{"formula": "adsorbed B on the (100) surface of ferromagnetic Ni", "case": "1.8 B/nm², most stable site", "xc": "r2SCAN+rVV10 on rescaled rev-vdW-DF2 geometries", "remark": "the same calculation in rev-vdW-DF2 missed its lab check on pure metals", "E_ads(B) vs. BH₃(g) − 3/2 H₂(g) (exothermic if < 0) [eV]": -1.74}
{"formula": "reaction Si2H6* → 2 SiH3* on Rh(211) precovered with 1.7 hfac per nm²", "case": "1.78 nm² cell, hfac: hexafluoroacetylacetonate", "xc": "RPBE//rev-vdW-DF2", "remark": "the layer has a lower arrangement that the search missed; the layer rearranges into a higher form than its reference, and a lower one may exist; the search may have missed a lower arrangement of the layer; the path may rise further; only an estimate, as no saddle converged", "ETS relative to the gas-phase reactant [eV]": 1.11}
{"formula": "hydroxylated β-Ga₂O₃(010) surface with 5.8 terminal and 5.8 bridging OH groups per nm²", "case": "N atom (in C6H18N3Zr; bonded to 2 C and Zr, and to Ga of the surface) of the adsorbed product of the step O-H* + Zr(NMe2)4 → O-Zr(NMe2)3* + HNMe2, surface coverage 0.73 nm⁻²", "xc": "HSE06 ΔSCF on r2SCAN+rVV10 geometries", "remark": "its lab check passed, but had no case like this; the product may have lower forms", "BE(N 1s) relative to E_vac of the surface prior to adsorption (single-line experimental calibration) [eV]": 402.72}
{"formula": "B at the coincidence interface of Ir(111) with N-terminated WC-type TaN(0001)", "case": "substituting on the most compressed Ir site, one solute atom per 1.02 nm², matched at 16:13 surface cells, rotated by 13.9°, TaN strained by 2.7% and 2.7%", "xc": "r²SCAN", "remark": "not checked against measurements; an idealized interface, with no sites tried inside the TaN; the solute relaxes over 1 Å off that site", "solute binding energy relative to an interstitial site in bulk Ir, negative if bound [eV]": -0.83}
{"formula": "gaseous Ru(acac)(cod)", "case": "name: (acetylacetonato)(1,5-cyclooctadiene)ruthenium", "xc": "G0W0@ωB97X-D3(BJ)//ωB97X-D3(BJ)", "remark": "not checked against measurements", "binding energy of occupied level 1, counted from the highest, with levels of like energy grouped [eV]": 6.9, "binding energy of occupied level 2, counted from the highest, with levels of like energy grouped [eV]": 7.4, "binding energy of occupied level 3, counted from the highest, with levels of like energy grouped [eV]": 7.8, "binding energy of occupied level 4, counted from the highest, with levels of like energy grouped [eV]": 7.9, "binding energy of occupied level 5, counted from the highest, with levels of like energy grouped [eV]": 8.0, "binding energy of occupied level 6, counted from the highest, with levels of like energy grouped [eV]": 8.1}
{"formula": "amorphous In-Ga-Zn-O (In:Ga:Zn = 5:1:3)", "case": "O atom (neighbours Zn at 1.87 Å (which has 4 O), In at 2.08 Å (5 O), In at 2.12 Å (5 O); 2.62 Å from the defect) at an O vacancy holding one H (charge -1; as H on metal; the missing O was bonded to 3 In and 1 Zn; nearest metals In at 2.0 Å, In at 2.0 Å, Zn at 2.3 Å, In at 2.5 Å and In at 3.7 Å)", "xc": "r²SCAN", "remark": "not checked against measurements; a learned potential made the glass; it may ionize in a larger cell; metals trap two of the electrons, and in HSE06 such forms are almost never as stable as charge +1; without the cell's charged background, about 0.2 eV higher per unit of positive charge; with the core hole its sign may differ", "ΔEB(O 1s, initial state) with respect to the pristine-film O average [eV]": -0.56, "initial-state O 1s core-level binding energy shift relative to the same atom in the defect-free structure [eV]": -0.49}
{"formula": "hydroxylated wurtzite ZnO(0001) facet with bridging OH groups at a density of 5.6 per square nanometre", "case": "reaction O-H* + InCl3 → O-InCl2* + HCl (first ligand exchange), calculated in a cell of 1.08 square nanometers", "xc": "r2SCAN+rVV10", "remark": "includes a rearrangement of the surface; the polar slab has an unscreened field", "ZPE(adsorbed pre-reaction complex) − ZPE(separated reactants) [eV]": 0.06}
{"formula": "hydroxylated monoclinic ZrO₂(-111) surface (4.5 bridging OH/nm²)", "case": "N atom (in C16H41HfN4; bonded to 2 C and Hf; N-C 1.46 to 1.47 Å, N-Hf 2.03 Å) of reacted Hf(NEt2)4 (turned into C16H41HfN4 (with H from the slab, on O)), surface coverage 0.56 nm⁻²", "xc": "r2SCAN ΔSCF on r2SCAN+rVV10 geometries", "remark": "its lab check passed, but had no case like this; other products may be lower", "BE(N 1s) relative to E_vac of the surface prior to adsorption (single-line experimental calibration) [eV]": 402.28}
{"formula": "BAs (F-43m) with Mg on 3.12% of the B sites (1.1×10²¹ cm⁻³)", "case": "periodic array of neutral dopants, at the undoped r2SCAN lattice", "xc": "r²SCAN", "remark": "not checked against measurements", "(E_VBM − EF)_SOC − (E_VBM − EF)_noSOC for the rigid-band pristine host with the same number of holes [eV]": 0.064}
{"formula": "gaseous PbBr", "case": "name: lead monobromide", "xc": "G0W0@ωB97X-D3(BJ)//ωB97X-D3(BJ)", "remark": "not checked against measurements", "binding energy of occupied level 7, counted from the highest, with levels of like energy grouped [eV]": 23.1}
{"formula": "amorphous In-Ga-Zn-O (In:Ga:Zn = 1:3:6)", "case": "O atom (neighbours Zn at 1.92 Å (which has 4 O), Zn at 1.94 Å (4 O), In at 2.02 Å (4 O)), no defects, quench #7, broadening = 1 eV, energy calibrated to expt. ZnO peak", "xc": "r2SCAN with half a core hole", "remark": "not checked against measurements; a learned potential made the glass", "cross section at the 1st of 2 maxima in the O K-edge NEXAFS spectrum [Mb]": 0.98, "O K-edge XAS peak cross-section (peak 2 of 2) [Mb]": 0.59}
{"formula": "chlorine-doped 2H-MoS₂ (P63/mmc) at a doping level of 5.8×10²⁰ atoms/cm³ (1.56% S-site substitution)", "case": "3D bulk layered phase, charge-neutral ordered dopants, undoped r2SCAN+rVV10 cell, dopant site with only a mirror plane (m), no spin-orbit", "xc": "LAK on r2SCAN+rVV10 geometries", "remark": "not checked against measurements; another form is close in energy, and other methods may prefer it; one dopant per cell can't show mixed charge states", "no. of free carriers per dopant (host conduction or valence band)": 0.00}
{"formula": "4H-SiC", "sg": "P6₃mc, #186", "case": "Si_{C}-Mg_{Si}, 4H, Q = 0, Si–C bonds of 1.88–1.89 Å (4 bonds) at the Si site and 1.89 Å (4 bonds) at the C site", "xc": "r²SCAN", "remark": "such values missed their lab check; the frozen core may make Si's shifts 10 to 20% too large", "Si 2p EB(defective) − EB(pristine) in the initial-state picture for an atom 1.2 Å from the defect centre [eV]": -1.00, "initial-state Si 2p core-level binding-energy shift relative to the perfect crystal, averaged over 3 atoms 2.9 Å from the defect center [eV]": -0.38, "initial-state Si 2p core-level binding-energy shift relative to the perfect crystal, averaged over 3 atoms 3.5 Å from the defect center [eV]": 0.11}
{"formula": "ZrB₂", "sg": "P6/mmm, #191", "case": "Os_{Zr} center", "xc": "r²SCAN", "q_Bader(Os) [e]": 0.08, "atomic magnetic moment of osmium [Bohr magnetons]": 0, "relaxation volume ΔV_rel [Å³]": -5.9, "shortest Os-B interatomic distance [angstrom]": 2.52, "shortest Os-Zr interatomic distance [angstrom]": 3.15}
{"formula": "InGaZnO₄ (amorphous, surface OH: 6.9 nm⁻²)", "case": "band of the O-H stretch of hydrogen-bonded OH bonded to two Zn (one mode per cell) at the reacting site after the step O-H* + WF6 → O-WF5* + HF, cell covering 1.2 square nanometres", "xc": "GGA-PBEsol", "remark": "such values missed their lab check in r2SCAN+rVV10; one small patch, and a learned potential made the glass; the product may have lower forms", "wave number (harmonic) [1/cm]": 3525}
{"formula": "alpha-GaN", "case": "Sc_{Ga}-As_{N}, charge +2, spin 1, about Cs symmetry, nucleus: N with 4 Ga at 1.91 to 1.97 Å, 3.23 Å from the atom with the most spin, mean of 4 alike", "xc": "r2SCAN on HSE06 geometries", "e²Qq/h (¹⁴N) [MHz]": -0.43, "spin density integrated over the atom's Voronoi cell [electrons]": 0.098}
{"formula": "amorphous In-Ga-Zn-O (In:Ga:Zn = 2:1:3)", "case": "O atom (bonded to 1 Ga and 2 Zn; to 1 In, 1 Ga and 2 Zn without the defect; 3.04 Å from the defect) at two interstitial H from a split H2 (charge 0; as one H on metal and a hydroxyl; the metals nearest to either H are Zn at 1.7 Å, Zn at 1.8 Å, Zn at 2.2 Å, In at 2.6 Å and In at 2.8 Å)", "xc": "r²SCAN", "remark": "such values missed their lab check; a learned potential made the glass", "C_Q(¹⁷O) [MHz]": 1.96, "quadrupole asymmetry parameter η": 0.70}
{"formula": "MoP", "sg": "P-6m2, #187", "case": "Cl trapped at a vacancy of Mo, Cl neighboring 2 Mo and 6 P, vacancy creation included, reference states: Cl₂(g) for added Cl, elemental molybdenum for removed Mo", "xc": "RPBE on rescaled r2SCAN geometries", "remark": "not checked against measurements", "heat of solution without zero-point correction [eV]": 5.25, "dissolution energy with r2SCAN zero-point correction [eV]": 5.29}
{"formula": "Si₂H₆ adsorbed on Si-terminated TaSi₂(10-12) precovered with 15.7 F per nm²", "case": "1.53 nm² of surface per periodic cell", "xc": "rev-vdW-DF2", "remark": "the surface itself rearranges; the layer rearranges into a lower form than its reference; it may split as it lands; the layer has a lower arrangement that the search missed; the search may have missed a lower arrangement of the layer; may include a further rebuilding of the surface", "d_min(H–Si), adsorbate H to surface Si [angstrom]": 1.90, "longest Si-H bond length in the adsorbate [angstrom]": 1.57, "intramolecular Si–Si bond length of the adsorbed species [angstrom]": 2.35}
{"formula": "amorphous In-Ga-Zn-O (In:Ga:Zn = 2:3:1)", "case": "O atom (neighbours Ga at 1.91 Å (which has 4 O), Ga at 2.12 Å (4 O), In at 2.15 Å (5 O), In at 2.57 Å (6 O); 2.4 Å from the defect) at an O vacancy (charge 0; the missing O was bonded to 2 In and 2 Ga; nearest metals In at 1.9 Å, Ga at 1.9 Å, Ga at 2.4 Å, In at 2.4 Å and In at 3.6 Å)", "xc": "LAK on r2SCAN geometries", "remark": "such values missed their lab check; a learned potential made the glass", "C_Q(¹⁷O) [MHz]": 3.41, "quadrupole asymmetry parameter η": 0.40}
{"formula": "θ-Al₂O₃", "case": "migration of the cobalt interstitial, path: the lowest for long-range travel along one line, charge 0", "xc": "GGA-PBEsol", "remark": "a rival form or path lies close; not checked against measurements", "migration volume (positive if pressure raises the barrier) [Å³]": 0.5}
{"formula": "amorphous phase of MgSiO₃", "case": "one triplet O2 molecule, energetically preferred site in one glass model, centered 2.73 Å from the nearest atom of the unperturbed network, closest approach O–Mg at 2.68 Å", "xc": "r2SCAN on r2SCAN+rVV10 geometries", "remark": "not checked against measurements; a learned potential made the glass; the search can miss sites where the gas takes an electron or reacts", "solution energy (relative to the free gas, negative if bound) [eV]": -0.04}
{"formula": "the reaction CoH(PF3)4* → Co(PF3)4* + H* on Co(0001)", "xc": "harmonic transition-state theory on optB88-vdW//rev-vdW-DF2", "remark": "the same calculation in rev-vdW-DF2 missed its lab check on barriers; it probably has a faster way to split", "log10 of the forward rate coefficient in s⁻¹ at 200 °C": 10.7, "log10 of the forward rate coefficient in s⁻¹ at 300 °C": 11.1, "log10 of the forward rate coefficient in s⁻¹ at 400 °C": 11.4, "log10 of the reverse rate coefficient in s⁻¹ per surface site at 300 °C, for unit coverages of the reacting species": 7.0, "common logarithm of the reaction probability per molecule striking the surface from the gas at 300 °C": -0.3}
{"formula": "transition structure for formation of GeH₃I and SiH₃I via gas-phase ligand exchange of GeH₄ with SiH₂I₂", "case": "singlet reaction channel", "xc": "ωB97X-D3(BJ)", "imag. freq. (abs. value) [1/cm]": 218, "germanium–silicon interatomic distance for the additional bond joining the reactants [angstrom]": 2.95, "Ge-Si Mayer bond order (extra bond between the reactants)": 0.21, "Hirshfeld charge of the first reactant fragment [e]": 0.23}
{"formula": "otherwise H-covered Si(110)", "case": "band of the Si-H stretch of SiH bonded to Ge and two Si (one mode per cell) beside the reacting site before the step Si2H6(g) → Si2H5* + H* (at two bonded surface atoms (bare Si and bare Ge)), 1.3 nm² cell", "xc": "rev-vdW-DF2", "mean length of the bonds involved in the stretch [angstrom]": 1.511}
{"formula": "antiparallel two-layer stack whose upper MgCl₂ layer glides over the lower HfS₂ layer from AbC AcB to AbC BaC stacking order", "case": "anion positions in capital letters, lowest plane first, strained to remove the lattice mismatch", "xc": "LDA", "remark": "not checked against measurements; the LDA lacks long-range dispersion", "work of separation of the AbC AcB stacked bilayer [meV/Å^2]": 8.35}
{"formula": "SiO₂ (amorphous, surface OH: 4.1 nm⁻²)", "case": "band of the Si-O stretch of OH bonded to Si (the higher in wavenumber of 2 such; 2 modes per cell) at the reacting site after the step O-H* + SiMe3(NC4H8) → O-SiMe2(NC4H8)* + CH4, cell covering 1.5 square nanometres", "xc": "r2SCAN+rVV10", "remark": "such values missed their lab check in r2SCAN+rVV10; one small patch, and a learned potential made the glass; the product may have lower forms", "mean harmonic wavenumber weighted by IR intensity [1/cm]": 1000, "ν̃_harm with H replaced by ²H [1/cm]": 1009}
{"formula": "monoclinic HfO₂", "sg": "P2₁/c, #14", "case": "Zr_{Hf}-Y_{Hf}, charge +1, spin 1, about C1 symmetry, nucleus: Zr with 7 O at 2.00 to 2.27 Å, part of the defect, 3.65 Å from the atom with the most spin", "xc": "HSE06", "spin density integrated over the atom's Voronoi cell [electrons]": -0.001, "integrated d spin density inside the atomic PAW sphere [electrons]": -0.001}
{"formula": "Cu2O", "sg": "Pn-3m", "case": "Rh on Cu's site", "xc": "HSE06", "r_min(Rh–O), charge state q = +1 [angstrom]": 1.96, "magnitude of the Rh displacement from its lattice site for defect charge +1 [angstrom]": 0.00, "r_min(Rh–O), charge state q = 0 [angstrom]": 2.02, "magnitude of the Rh displacement from its lattice site for defect charge 0 [angstrom]": 0.00, "r_min(Rh–O), charge state q = -1 [angstrom]": 2.05, "magnitude of the Rh displacement from its lattice site for defect charge -1 [angstrom]": 0.00}
{"formula": "amorphous GeS2", "case": "one NH3 molecule, at one cell's bottleneck, in a ring of 9 Ge and 9 S atoms, centred 2.21 Å from the nearest atom of the undisturbed glass, closest contact N to Ge 2.17 Å, at the transition state", "xc": "r2SCAN+rVV10", "remark": "a learned potential made the glass; a lower path may be missing; the top is approximate, as no saddle converged", "7th highest harmonic frequency of the guest (host atoms fixed) [1/cm]": 730, "8th highest harmonic frequency of the guest (host atoms fixed) [1/cm]": 670, "9th highest harmonic frequency of the guest (host atoms fixed) [1/cm]": 320, "10th highest harmonic frequency of the guest (host atoms fixed) [1/cm]": 260, "11th highest harmonic frequency of the guest (host atoms fixed) [1/cm]": 140}
{"formula": "heavily doped GaAs (F-43m) with 1.56% substitution of As by Sn ([Sn] = 3.4×10²⁰ cm⁻³)", "case": "neutral dopants on a regular lattice, r2SCAN cell of the dopant-free crystal, SOC off", "xc": "r²SCAN", "remark": "not checked against measurements; its carriers are neither clearly free nor bound", "dopant-induced CB edge shift (host-core reference) [eV]": 0.037, "retained spectral weight at the conduction band minimum (CBM) [%]": 96, "atom-projected weight of Sn at the conduction band edge EC [%]": 0.2}
{"formula": "wurtzite AlN", "case": "V_{N}-B_{Al}, C1-symmetric defect with net charge -1", "xc": "PBEsol at r2SCAN's lattice", "average distance between the defect B atom and 2 neighboring N atoms [angstrom]": 1.535}